Computed values

According to PBEsol, a (100) film of YAuCuSi2 (about 10 Å thick, with Cd for the outermost Au) has a density of states within about 0.2 eV of the Fermi level of 0.473 states/eV per atom.
At the r2SCAN level, Rh2Co12NiPt in I4/mmm (remark: doubtful: it includes the strain energy of another functional's geometry) shows an energy of formation of -0.02 eV per atom.
At the WC level, VPt4 in No. 87 shows a computed band gap of 0.00 eV.
At the GAM level, neutral carbon at an interstitial site in Bi4As3 in No. 166 (28-atom host supercell, Bi-rich regime) (remark: doubtful: it includes the strain energy of another functional's geometry) shows a defect formation energy of 2.86 eV.